Calculated properties

Task: estimate the r2SCAN+rVV10 on r2SCAN geometries result for one impact of a neutral 15 eV Ar atom on Si(100)-(2×1), with one F on each dimer atom (incident along the normal, on a line that passes 1.31 Å from Si 2.5 Å below the top and 0.63 Å from Si 3.9 Å below the top, slab at 0 K, at the moment of the greatest force on the projectile) (remark: not checked against measurements; one trajectory, not a mean).
Answer: potential energy referenced to the undisturbed surface and a distant projectile 7.77 eV

Task: estimate the r2SCAN+rVV10 on r2SCAN geometries result for one impact of a neutral 8 eV He atom on bare (100) face of W (incident along the normal, on a line that passes 1.08 Å from W at the top and 1.44 Å from W 1.5 Å below the top, slab at 0 K, at the moment of the greatest force on the projectile) (remark: not checked against measurements; one trajectory, not a mean).
Answer: potential energy referenced to the undisturbed surface and a distant projectile 4.49 eV

Task: estimate the r2SCAN+rVV10 on r2SCAN geometries result for one impact of a neutral 4 eV Xe atom on bare (111) face of Pt (45° off-normal incidence, aimed along a line 0.88 Å from one top-layer Pt atom and 1.29 Å from another, substrate temperature 0 K, at the instant of maximum force on the projectile) (remark: not checked against measurements; one trajectory, not a mean).
Answer: potential energy referenced to the undisturbed surface and a distant projectile 1.57 eV

Q: What does RPBE on r2SCAN geometries give for one impact of a neutral 25 eV Ar atom on surface-fluorinated monoclinic HfO₂(1̄11) (F areal density 18.3 nm⁻²) (incident along the normal, aimed at a point 0.1 Å from the highest Hf atom, on a line that passes 0.54 Å from F 1.8 Å above the top and 0.10 Å from Hf at the top, slab at 0 K, at the moment of the greatest force on the projectile) (remark: not checked against measurements; one trajectory, not a mean)?
A: The potential energy referenced to the undisturbed surface and a distant projectile is 9.49 eV.

Task: estimate the PBEsol on r2SCAN geometries result for one impact of a neutral 35 eV Ar atom on free sheet of graphene (incident along the normal, on a line that passes 1.10 Å from C at the top and 1.11 Å from C at the top, slab at 0 K, at the moment of the greatest force on the projectile) (remark: not checked against measurements; one trajectory, not a mean).
Answer: potential energy referenced to the undisturbed surface and a distant projectile 16.56 eV